Calculated properties

With r2SCAN+rVV10, we obtain for Mg-substituted ZnO in the layered hexagonal phase, kept flat, with Mg at 50% cation-site occupancy (wz (0001) in-plane lattice, ε∥ = -1%, 1 SQS, Zn₂₄Mg₂₄O₄₈) an effective CN of Zn of 3.2, a mean interatomic distance from Zn to its bonded neighbors of 1.870 Å, an effective CN of Mg of 3.7, a mean interatomic distance from Mg to its bonded neighbors of 1.896 Å, an effective CN of O of 3.4 and a mean interatomic distance from O to its bonded neighbors of 1.882 Å.
Calculations on the reaction O-H* + AlMe2(OiPr) → O-AlMe(OiPr)* + CH4 (AlMe2(OiPr) = isopropoxodimethylaluminium) on amorphous SiO₂ with 4.1×10¹⁴ OH/cm² (in-plane cell area 1.45 nm²) with ωB97M-V//r2SCAN+rVV10 (remark: r2SCAN+rVV10 missed its lab check on barriers; one patch of a glass that a learned potential made; the slab has a lower form) yield an energy of the transition state with respect to the separated reactants of -0.94 eV.